[r2SCAN meta-GGA] Ba6MgHg (space group I4/mmm): elastic constant C33 = 16.98 GPa, elastic constant C44 = 7.78 GPa, Hill-averaged Poisson ratio = 0.227, longitudinal sound speed in the polycrystalline material = 2.291 km/s, speed of sound (shear waves, polycrystal) = 1.361 km/s, Θ_D (elastic) = 119.8 K